dhcp cobalt (0001) surface, 4.0 Å thick film; DFT-PBE; magnetic moment: 1.66 μB per atom
TiVO4 in Cm; DFT (LDA); magnetic moment: 0.17 μB per atom
MnCoP (010) surface in Pnma, 3.4 Å thick film; DFT-PBEsol; magnetic moment: 1.11 μB per atom
CrMnTe2 in R3m; DFT-PBEsol; magnetic moment: 2.25 μB per atom
PdNi4 in R-3m; DFT-r2SCAN; magnetic moment: 0.68 μB per atom
CrZrN2 in P4/mmm; DFT-PBE; magnetic moment: 0.71 μB per atom
potassium hexafluororhodate(IV), (10-10)-oriented film, thickness ≈ 10 Å, Rb substituted for the outermost K; AM05; magnetic moment: 0.11 μB per atom
TiGeSb, (100)-oriented film, thickness ≈ 7 Å, Lu substituted for the outermost Sb; WC; magnetic moment: 0.13 μB per atom